Simulation summary

- PaRb₃Se₄ in Cmmm, orthorhombic: r2SCAN+rVV10 shifted to the HSE06 gap refractive index at 589 nm (along a) 2.14, refractive index at 589 nm (along b) 2.43, refractive index at 589 nm (along c) 2.41
- HfLi₄S₄ in C2/m, monoclinic: r2SCAN shifted to the HSE06 gap refractive index at 589 nm (at 15° from c) 2.29, refractive index at 589 nm (at 51° from a) 2.35, refractive index at 589 nm (along b) 2.50
- Ag₃GaP₂O₈ in C2/m, monoclinic: r2SCAN shifted to the HSE06 gap refractive index at 589 nm (at 18° from c) 1.89, refractive index at 589 nm (along b) 1.91, refractive index at 589 nm (at 12° from a) 1.91
- Rb2NaPuO4 in P2/m: r2SCAN shifted to the HSE06 gap refractive index at 589 nm (at 51° from c) 1.76, refractive index at 589 nm (along b) 1.89, refractive index at 589 nm (at 34° from a) 1.97
- RbLuBeF6 in P21/m: r2SCAN shifted to the HSE06 gap refractive index at 589 nm (at 48° from a) 1.46, refractive index at 589 nm (at 24° from c) 1.47, refractive index at 589 nm (along b) 1.48
- C2H12Cl4N6Zn in P-1: r2SCAN+rVV10 shifted to the HSE06 gap refractive index at 589 nm (at 25° from a) 1.63, refractive index at 589 nm (at 22° from c) 1.66, refractive index at 589 nm (at 11° from b) 1.71
- Ca₂K₃H₇ in I4/mmm, tetragonal: r2SCAN shifted to the HSE06 gap refractive index at 589 nm (across c) 1.68, refractive index at 589 nm (along c) 1.67
- C₂₁H₁₂ClN₃O in P1̄, triclinic: r2SCAN+rVV10 shifted to the HSE06 gap refractive index at 589 nm (at 43° from a) 1.70, refractive index at 589 nm (at 33° from b) 1.98, refractive index at 589 nm (at 47° from c) 2.21